First-principles data

compound	system	theory	remark	bond dissociation energy at 0 K [eV]
gas-phase dissociation Y(NEtMe)2(OH) → Y(NEtMe)(OH) + NEtMe	-	PBE0-D3(BJ)//ωB97X-D3(BJ)	not checked against measurements	3.32
gas-phase dissociation CoCp(C2Me2) → Co(C2Me2) + Cp	C2Me2: 2-butyne	PBE0-D3(BJ)//ωB97X-D3(BJ)	not checked against measurements; a ground state's spin is unsure	4.03
the gas-phase dissociation ScCp2(SiH3) → ScCp(SiH3) + Cp	-	B2GP-PLYP-D3(BJ)//ωB97X-D3(BJ)	not checked against measurements	4.73
the gas-phase dissociation CuCp(N2) → CuCp + N2	-	CCSD(T)//ωB97X-D3(BJ)	not checked against measurements; some of this molecule's thresholds have a large triples correction	1.24
the gas-phase dissociation TaF4(NCO) → TaF4 + NCO	-	CCSD(T)//ωB97X-D3(BJ)	not checked against measurements	4.59
the gas-phase dissociation B(CH2tBu)Cl2 → BCl2 + CH2tBu	-	CCSD(T)//ωB97X-D3(BJ)	not checked against measurements	4.40
the gas-phase dissociation PH2(hmds) → PH(hmds) + H	hmds: bis(trimethylsilyl)amido	B2GP-PLYP-D3(BJ)//ωB97X-D3(BJ)	not checked against measurements	3.07
gas-phase dissociation PGMEA → CH3CHOC(O)CH3 + CH2OMe	parent molecule: 1-methoxy-2-propyl acetate	CCSD(T)//ωB97X-D3(BJ)	not checked against measurements	3.65
gas-phase dissociation As(NH2)(OtBu)2 → As(OtBu)2 + NH2	-	PBE0-D3(BJ)//ωB97X-D3(BJ)	not checked against measurements	2.99
gas-phase dissociation NbCl4(OSiMe3) → NbCl3(OSiMe3) + Cl	-	B2GP-PLYP-D3(BJ)//ωB97X-D3(BJ)	not checked against measurements	3.31
the gas-phase dissociation HiPr-fmd → CH3CHNCHNHCH(CH3)2 + CH3	parent molecule: N,N'-diisopropylformamidine	CCSD(T)//ωB97X-D3(BJ)	not checked against measurements	3.33
gas-phase dissociation YCl2(NMe2) → YCl2 + NMe2	-	r²SCAN-D4//ωB97X-D3(BJ)	not checked against measurements	3.61
gas-phase dissociation SnCl2(NMe2) → SnCl(NMe2) + Cl	-	CCSD(T)//ωB97X-D3(BJ)	not checked against measurements	2.07
gas-phase dissociation InH(NMe2)2 → In(NMe2)2 + H	-	CCSD(T)//ωB97X-D3(BJ)	not checked against measurements	2.97
gas-phase dissociation Sc(NH2)(NEtMe)2 → Sc(NEtMe)2 + NH2	-	ωB97M-V//ωB97X-D3(BJ)	not checked against measurements	4.38
gas-phase dissociation FeCpMe(CO)2 → FeCpMe(CO) + CO	-	ωB97M-V//ωB97X-D3(BJ)	not checked against measurements	1.10
gas-phase dissociation NbPhCl4 → NbCl4 + Ph	-	r²SCAN-D4//ωB97X-D3(BJ)	not checked against measurements	2.09
the gas-phase dissociation MnCp(CO)(OH2) → Mn(CO)(OH2) + Cp	-	B2GP-PLYP-D3(BJ)//ωB97X-D3(BJ)	not checked against measurements; a ground state's spin is unsure; spin-contaminated	3.56
the gas-phase dissociation Ni(OH)(iPr-amd) → Ni(OH) + iPr-amd	iPr-amd: N,N'-diisopropylacetamidinato	PBE0-D3(BJ)//ωB97X-D3(BJ)	not checked against measurements	3.76
the gas-phase dissociation Cr(CO)5(SMe2) → Cr(CO)5 + Me2S	-	r²SCAN-D4//ωB97X-D3(BJ)	not checked against measurements	1.49
gas-phase dissociation PMe2(SiMe3) → PMe2 + SiMe3	-	CCSD(T)//ωB97X-D3(BJ)	not checked against measurements	3.09